Calculated properties

According to ωB97X-D3(BJ), gaseous SiMeCl⁺ (doublet, cation of: chloro(methyl)silicon) has a Si–C separation of 1.849 Å, a Si–Cl separation of 1.965 Å and a C-Si-Cl bond angle of 119 °. At the B3LYP-D4/C-PCM level, the intermediate in the aqueous cleavage of the Si-C bond of Si(OH)3-CH2SiH3 (a cluster model of SiC or SiCO) by HF (no further explicit waters, etchant at 1 mol/L, associative path; at this point: adduct) shows a Si–C_LG distance (LG: leaving group) of 1.864 Å, a Si–F bond distance (new bond) of 1.725 Å and an entering group–reaction centre–leaving group bond angle of 93 °. According to B3LYP-D4/C-PCM, the second transition state in the aqueous cleavage of the Si-C bond of Si(OH)3-CH3 (a cluster model of a low-k organosilicate) by water (helped by NH3) (3 further explicit waters, etchant at 1 mol/L, associative path; at this point: Si-C breaks and H transfer) has a Si–C_LG distance (LG: leaving group) of 2.719 Å and an absolute value of the imaginary frequency of 498 cm^-1. According to ωB97X-D3(BJ), gaseous SiEtF⁺ (doublet, cation of: ethylfluorosilicon) has a centre-to-ligand Si–C distance of 1.891 Å, a Si–F separation of 1.559 Å and a C-Si-F bond angle of 113 °. According to B3LYP-D4/C-PCM, the intermediate in the aqueous cleavage of the Si-C bond of Si(OSiH3)(OH)2-CH3 (a cluster model of a low-k organosilicate) by OH⁻ (3 further explicit waters, etchant at 1 mol/L, associative path; at this point: adduct) has a Si–C_LG distance (LG: leaving group) of 1.884 Å. At the ωB97X-D3(BJ) level, gaseous SiMe2(NiPr2)⁺ (singlet, cation of: (diisopropylamido)dimethylsilicon) shows a centre-to-ligand Si–C distance of 1.832 Å, a Si–N separation of 1.649 Å, a ∠C–Si–C of 117 °, a smallest C–Si–N bond angle of 119 ° and a largest C–Si–N bond angle of 124 °. According to B3LYP-D4/C-PCM, the second transition state in the aqueous cleavage of the Si-C bond of SiF3-CH3 (a cluster model of a low-k organosilicate) by water (1 further explicit water, in pure water, associative path; at this point: Si-C breaks and H transfer) has a Si–C_LG distance (LG: leaving group) of 2.106 Å and an absolute value of the imaginary frequency of 1482 cm^-1. At the ωB97X-D3(BJ) level, the product complex of the gas-phase ligand exchange Ni(CH2CHCH2)Cp + SiH3N(CH3)2 → Ni(N(CH3)2)Cp + SiH3CH2CHCH2 (singlet) shows a separation of the silicon and carbon atoms between which the reaction forms a bond of 1.90 Å and a Si-C Mayer bond order (bond formed by the reaction) of 1.00. At the ωB97X-D3(BJ) level, the transition state of the gas-phase reaction Hf(CH3O)3Cp + cyclo[NHSiH2NHSiH2] → Hf(NHSiH2NHSiH2(cyclo[CHCHCHCHCH]))(CH3O)3 (singlet path; second reactant: a molecular model of a silazane ring of two Si; surface modeled: silicon nitride) (remark: another of the model's groups binds in the highest saddle, which may lie too low) shows a r(Si–C) for the bond being formed of 2.37 Å and a BO_Mayer(Si–C) of the forming bond of 0.34. According to B3LYP-D4/C-PCM, the second transition state in the aqueous oxidation of the Si-C bond of Si(OH)3-CH2SiH3 (a cluster model of SiC or SiCO) by HO2⁻ (3 further explicit waters, etchant at 1 mol/L, multistep oxidation; at this point: C-O forms, Si-C breaks, O-O breaks and H transfer) has a Si–C_LG distance (LG: leaving group) of 2.117 Å and an absolute value of the imaginary frequency of 538 cm^-1. According to B3LYP-D4/C-PCM, the intermediate in the aqueous cleavage of the Si-C bond of Si(OH)3-C(SiH3)3 (a cluster model of SiC or SiCO) by acid hydrolysis with H3O⁺ (3 further explicit waters, etchant at 1 mol/L, associative path; at this point: adduct) (remark: a structure keeps a stray imaginary mode) has a Si–C_LG distance (LG: leaving group) of 1.888 Å. According to B3LYP-D4/C-PCM, the intermediate in the aqueous cleavage of the Si-C bond of Si(OH)2F-CH2SiH3 (a cluster model of SiC or SiCO) by water (3 further explicit waters, in pure water, associative path; at this point: adduct) has a Si–C_LG distance (LG: leaving group) of 1.881 Å.